Q: What does DFT (r2SCAN) give for a (110) slab of Rh7Pt (space group Fm-3m, #225)?
A: The surface energy is 2.58 J/m².

Q: What does DFT (r2SCAN) give for a (015) slab of HfTa2B4 (space group Immm, #71)?
A: The surface energy is 3.31 J/m².

Task: estimate the DFT (r2SCAN) result for the (121) surface of MnIr4 (space group I4/m).
Answer: surface energy 2.31 J/m²

Q: What does DFT (r2SCAN) give for the (110) surface of CaIn3 (space group Pm-3m)?
A: The surface energy is 0.69 J/m².

Q: What does DFT (r2SCAN) give for the (120) surface of NdScO3 (space group Pnma)?
A: The surface energy is 1.61 J/m².

Q: What does DFT (r2SCAN) give for a (11-20) slab of AlGeP (space group P3m1, #156)?
A: The surface energy is 1.08 J/m².

Q: What does r2SCAN+rVV10 give for a (011) slab of PbTi3O7 (space group P21/m, #11)?
A: The surface energy is 0.89 J/m².

Q: What does DFT (r2SCAN) give for a (110) slab of LiNb2O5 (space group Cmcm, #63)?
A: The surface energy is 0.84 J/m².

Task: estimate the DFT (r2SCAN) result for a (110) slab of TiNb3N4 (space group Pm-3m, #221) (remark: perhaps lowered by a distortion).
Answer: surface energy 1.84 J/m²

Q: What does DFT (r2SCAN) give for a (001) slab of PdAg4Au7 (space group P-1, #2)?
A: The surface energy is 0.97 J/m².

Q: What does r2SCAN+U+rVV10 give for the (301) surface of rutile TiO2 (space group P42/mnm)?
A: The surface energy is 1.43 J/m².
Measurements on TiO2 (rutile, P42/mnm) find a mean surface energy of 2.2 J/m² (anhydrous surface).

Q: What does r2SCAN+rVV10 give for a (310) slab of TeSe2 (space group C2, #5)?
A: The surface energy is 0.26 J/m².

Q: What does DFT (r2SCAN) give for a (100) slab of Mn2Pt5Ga (space group Cmmm, #65)?
A: The surface energy is 1.93 J/m².

Task: estimate the DFT (r2SCAN) result for the (010) surface of Li2MgH4 (space group Pbam).
Answer: surface energy 0.32 J/m²

Q: What does DFT (r2SCAN) give for the (10-11) surface of Mn2Co3Si (space group P63/mmc)?
A: The surface energy is 2.18 J/m².

Task: estimate the DFT (r2SCAN) result for a (100) slab of Cu3AsSe4 (space group Pmn21, #31).
Answer: surface energy 0.25 J/m²

Task: estimate the DFT (r2SCAN) result for the (100) surface of CdZnS2 (space group P-4m2).
Answer: surface energy 0.49 J/m²

Task: estimate the r2SCAN+rVV10 result for a (11-20) slab of ordered MoTe1.5Se0.5 (space group P3m1, #156).
Answer: surface energy 1.28 J/m²

Task: estimate the DFT (r2SCAN) result for a (11-1) slab of Cd2Ge2As3P (space group C2, #5).
Answer: surface energy 0.61 J/m²

Task: estimate the DFT (r2SCAN) result for a (041) slab of TmMn4Si2 (space group Cmmm, #65).
Answer: surface energy 1.55 J/m²

Q: What does DFT (r2SCAN) give for a (0001) slab of Tl2NiMn2O6 (space group R-3, #148)?
A: The surface energy is 0.02 J/m².

Q: What does r2SCAN+rVV10 give for a (11-20) slab of MgInCl3 (space group P63/mmc, #194)?
A: The surface energy is 0.17 J/m².

Q: What does DFT (r2SCAN) give for a (10-14) slab of Th2C (space group R-3m, #166)?
A: The surface energy is 1.01 J/m².

Q: What does r2SCAN+rVV10 give for a (010) slab of HfSbTe (space group Immm, #71)?
A: The surface energy is 0.72 J/m².